According to r2SCAN+rVV10, SnWMoTe6 (space group #8) has an electronic density of states near the Fermi level (within about 0.2 eV) of 0.323 states/eV per atom.
According to HSE06, V3Ni2 (space group #139) (+2% uniaxial strain along [001]) has an electronic density of states near the Fermi level (within about 0.2 eV) of 0.652 states/eV per atom.
According to r2SCAN-L, LuWO4 (space group #65) (remark: doubtful: a missing or small moment may come from starting with too little spin, or none) has an electronic density of states near the Fermi level (within about 0.2 eV) of 0.452 states/eV per atom.
According to LDA, Mg2Pt (space group #140) (on the lattice of Mg2Ni) has an electronic density of states near the Fermi level (within about 0.2 eV) of 0.243 states/eV per atom.
According to GGA-PBEsol, Ag2AuCu (space group #123) has an electronic density of states near the Fermi level (within about 0.2 eV) of 0.263 states/eV per atom, an average electron speed at the Fermi level of 10.15 10⁵ m/s, a shear modulus (VRH average) of 37.44 GPa, a polycrystalline Young's modulus (Hill) of 103.3 GPa, an elastic tensor component C11 of 207.1 GPa and an elastic tensor component C12 of 98.38 GPa.
At the SCAN+rVV10 level, GeTe2 (space group P-3m1) shows an electronic density of states near the Fermi level (within about 0.2 eV) of 0.532 states/eV per atom and an average electron speed at the Fermi level of 11.69 10⁵ m/s.
According to r2SCAN+D3(BJ)-ATM, WNb2Si2 (space group #127) has an electronic density of states near the Fermi level (within about 0.2 eV) of 0.517 states/eV per atom.
According to WC, SrMg4 (space group I4/m) has an electronic density of states near the Fermi level (within about 0.2 eV) of 0.496 states/eV per atom.
At the LDA level, LaScPt2Zn (space group #119) (-1.5% biaxial strain in the (001) plane) shows an electronic density of states near the Fermi level (within about 0.2 eV) of 0.710 states/eV per atom.
At the vdW-DF3-opt2 level, Nb2V2CN3 (space group #10) shows an electronic density of states near the Fermi level (within about 0.2 eV) of 0.456 states/eV per atom.
According to HSE06, CaFeCoP2 (space group I-4m2) has an electronic density of states near the Fermi level (within about 0.2 eV) of 0.233 states/eV per atom, a shear modulus (VRH average) of 114.7 GPa, a polycrystalline Young's modulus (Hill) of 266.6 GPa, an elastic tensor component C11 of 335.8 GPa, an elastic tensor component C12 of 78.01 GPa and an elastic tensor component C13 of 72.59 GPa.
According to SCAN, GeSi4C (space group #44) has an electronic density of states near the Fermi level (within about 0.2 eV) of 0.018 states/eV per atom.
At the LDA level, ZrHf2B6 (space group #191) shows an electronic density of states near the Fermi level (within about 0.2 eV) of 0.096 states/eV per atom.
According to rev-vdW-DF2, In4Sn (space group #12) (+1.5% biaxial strain in the (001) plane) has an electronic density of states near the Fermi level (within about 0.2 eV) of 0.473 states/eV per atom and an average in-plane stress (tensile positive) of 1.050 GPa.
At the HSE06 level, Pt2CuAu (space group #139) (on the lattice of Pt2CuZn) shows an electronic density of states near the Fermi level (within about 0.2 eV) of 0.603 states/eV per atom and an average electron speed at the Fermi level of 4.852 10⁵ m/s.
According to TM, Au2Si (space group #225) has an electronic density of states near the Fermi level (within about 0.2 eV) of 0.360 states/eV per atom and an average electron speed at the Fermi level of 11.71 10⁵ m/s.
At the GGA-PBEsol level, Al4NAs3 (space group #38) (+1.5% biaxial strain in the (001) plane) (remark: doubtful: the average over energy may be far from the value at the Fermi level itself, and can even change the other way) shows an electronic density of states near the Fermi level (within about 0.2 eV) of 0.131 states/eV per atom.
According to TASK, MgAg2Al2 (space group #12) (+3.6% biaxial strain in the (001) plane, other dimensions held) has an electronic density of states near the Fermi level (within about 0.2 eV) of 0.223 states/eV per atom.
According to HISS, Mg2La2Pd (space group I4/mmm) has an electronic density of states near the Fermi level (within about 0.2 eV) of 0.607 states/eV per atom.
At the r²SCAN level, Mg2Sn3 (space group R-3m) (on the lattice of Mg2In3) (remark: doubtful) shows an electronic density of states near the Fermi level (within about 0.2 eV) of 0.468 states/eV per atom.
At the rVV10 level, CuGaAl (space group #129) shows an electronic density of states near the Fermi level (within about 0.2 eV) of 0.316 states/eV per atom and an E − E(F-43m) of -3.78 meV atom⁻¹.
According to LDA, Hf2CoSn3 (space group #65) has an electronic density of states near the Fermi level (within about 0.2 eV) of 0.792 states/eV per atom.
At the r²SCAN level, Ta4Zr2C3 (space group #157) shows an electronic density of states near the Fermi level (within about 0.2 eV) of 0.701 states/eV per atom.
According to r²SCAN, ZrV2B2 (space group #139) has an electronic density of states near the Fermi level (within about 0.2 eV) of 0.461 states/eV per atom, a directionally averaged bare plasma frequency of 4.886 eV, an unscreened plasma energy in the basal plane of 4.976 eV, an intraband plasma energy for polarisation parallel to the c axis of 4.702 eV, a ρ_0λ averaged over transport directions of 11.08 10⁻¹⁶ Ω m² and a basal-plane ρλ of 10.66 10⁻¹⁶ Ω m².